crystal; symmetry; system; method; remark; result; lab value
HfZr3O8; #121; -; HSE06@PBE; -; "calculated largest spacing between adjacent energy levels near the Fermi level 6.178 eV; calculated E_LUMO − E_HOMO 6.178 eV"; -
Nb3Ga2; #127; Sc incorporated on the Nb sublattice (Sc_{Nb}) (4-fold site), 1 in 18; DFT (PBE); -; average DOS within approximately ±0.4 eV of the Fermi level 0.501 states/eV per atom; -
FeGa3; #136; neutral Fe vacancy defect (v_{Fe}), 32-atom cell, Ga-rich; DFT (PBE); -; formation energy E_f 1.1 eV; -
Cu3Ni(111) surface; #221; 6.1 Å film; r2SCAN meta-GGA; doubtful: it includes the strain energy of another functional's geometry; surface energy σ 1.7 J/m^2; -
Sc3Ga2N5; C2/m; neutral N vacancy (site 3 of 3), 30-atom cell, from the pure elements; DFT (PBEsol); -; formation energy E_f 3.1 eV; -
W3MoSi8; #10; Hf incorporated on the W sublattice (Hf_{W}) (site 1 of 2), 1 in 6; DFT (PBEsol); -; "cell length a 4.556 Å; lattice parameter b 4.547 Å; c 7.880 Å; ⟨d⟩ from the doped site to its 10 NNs 2.652 Å; change in cell volume per atom 1.992 %"; -
TiN; -; W incorporated on the Ti sublattice (W_{Ti}), 1 in 16; DFT (PBE); -; average DOS within approximately ±0.4 eV of the Fermi level 0.422 states/eV per atom; -
HfSe2; -; nanosheet, under +1% of biaxial strain in its plane; HSE06 hybrid DFT; -; "calculated largest spacing between adjacent energy levels near the Fermi level 1.308 eV; calculated E_LUMO − E_HOMO 1.308 eV"; -
Lu3ScS4; #221; -; DFT (PBE); -; calculated bandgap energy 0.0 eV; -
α-NaFeO2-type SrHfN2; R-3m; (11-20) surface, 9.9 Å film; DFT-LDA; -; "mean nearest-neighbour (NN) spacing 2.184 Å; separation of the film's two opposite outermost atomic planes 8.818 Å; min. internuclear distance 2.020 Å"; -
wurtzite AlN; P63mc; neutral N interstitial, 48-atom cell; DFT (PBEsol); -; "calculated largest spacing between adjacent energy levels near the Fermi level 2.224 eV; calculated E_LUMO − E_HOMO 0.507 eV"; undoped AlN (wurtzite, P63mc): band gap 6.02 eV (298 K)
CuCrS2; #160; -; DFT (PBEsol); -; "cell length a 3.461 Å; c 18.11 Å; crystallographic density Dx 4.764 g/cm³; mean nearest-neighbour (NN) spacing 2.257 Å; min. internuclear distance 2.176 Å"; a = 3.492, c = 18.87 Å
Zr2BC(10-10) surface; #166; 3.9 Å film; WC; -; E_vac − EF 3.6 eV; -
tetragonal BaFe2As2(100) surface; #139; 5.9 Å film; r²SCAN+rVV10; doubtful; surface energy σ 1.6 J/m^2; -
Cd2InGa3O8; R-3m; neutral In interstitial, 28-atom cell; DFT (PBE); -; maximum atomic displacement in the host lattice 1.846 Å; -
AlBSb2; #160; Si incorporated on the B sublattice (Si_{B}), 1 in 7; r2SCAN meta-GGA; -; "cell length a 4.092 Å; c 20.32 Å; ⟨d⟩ from the doped site to its 4 NNs 2.693 Å; change in cell volume per atom 3.048 %"; -
Sn2S3Se; #156; As incorporated on the S sublattice (As_{S}) (site 3 of 3), 1 in 12; PBE+D3; doubtful: the moment doesn't fit the electron count, so bands are partly filled on this k-mesh; "cell spin magnetic moment 0.686 μ_B; largest local magnetic moment (spin contribution) 0.270 μ_B"; -
Mg4AgAu3; #229; -; r2SCAN meta-GGA; -; "average DOS within approximately ±0.4 eV of the Fermi level 0.274 states/eV per atom; excess enthalpy over a mechanical mixture of Pm-3m MgAu and Pm-3m MgAg -5.772 meV per atom"; -
InGaMgO4; R3m; Pb substituting for In, 1 in 4; PBE+D3(BJ); -; "calculated largest spacing between adjacent energy levels near the Fermi level 1.123 eV; calculated E_LUMO − E_HOMO 0.000 eV"; -
La2CCl(11-20) surface; #166; 5.7 Å film; DFT (PBE); -; calculated bandgap energy 0.0 eV; -
Bi3SbSe6; -; neutral Se vacancy (site 1 of 6) in a sheet, 20-atom cell; DFT (PBEsol); doubtful; ionization potential (IP) 5.2 eV; -
In2Ga2As3N; #42; -; PET-OMAD-S (machine-learned potential); -; formation energy -0.2 eV per atom; -
Mg3ZnO4; Pm-3m; -; MACE-MPA-0 (machine-learned potential); -; "GH 99.89 GPa; Young's modulus (Voigt–Reuss–Hill average) 247.1 GPa; excess enthalpy over a mechanical mixture of Fm-3m ZnO and Fm-3m MgO -6.929 meV per atom; ν_VRH 0.237; polycrystalline longitudinal elastic wave velocity vl 8.218 km s⁻¹; transverse elastic wave velocity in the polycrystal 4.826 km s⁻¹"; -
TaSTe; I-4m2; -; DFT (PBEsol); -; "cell length a 7.383 Å; c 10.44 Å"; -
TiCo2InN; #123; -; HSE06 hybrid DFT; -; net spin moment 0.8 μB per atom; -
MgCd2STe2; #44; under +2% of biaxial strain in the (100) plane ({100} on the underlying tetragonal axes); DFT (PBE); -; "calculated largest spacing between adjacent energy levels near the Fermi level 0.654 eV; calculated E_LUMO − E_HOMO 0.654 eV"; -
InAl2P3; #44; -; DFT (PBE); -; calculated bandgap energy 1.6 eV; -
ZrSn2S6; -; Sb incorporated on the Sn sublattice (Sb_{Sn}) in a sheet, 1 in 6; DFT (PBE); -; E_vac − EF 6.0 eV; -
AgIr; #123; -; DFT (PBEsol); -; "average DOS within approximately ±0.4 eV of the Fermi level 1.310 states/eV per atom; spin polarization around the Fermi energy -5.47 %; unscreened plasma energy averaged over polarisation directions 7.259 eV; intraband plasma frequency ωp (E ∥ ab) 8.105 eV; ωp ∥ c 5.164 eV; ρ0λ averaged over transport directions 4.856 10⁻¹⁶ Ω m²"; -
ZrCo6Ge6(10-11) surface; #191; 11.5 Å film; r2SCAN meta-GGA; -; average DOS within approximately ±0.2 eV of the Fermi level 0.597 states/eV per atom; -
YLuNi2Sb2; #115; -; r2SCAN meta-GGA; -; "crystallographic density Dx 8.383 g/cm³; mean nearest-neighbour (NN) spacing 2.713 Å; mean interatomic distance between lutetium and its 4 nearest neighbouring atoms 2.702 Å; mean interatomic distance between yttrium and its 4 nearest neighbouring atoms 2.736 Å"; -
Ti2Ag; #139; -; WC; -; "average DOS within approximately ±0.2 eV of the Fermi level 0.721 states/eV per atom; ⟨vF⟩ 3.300 10⁵ m/s"; -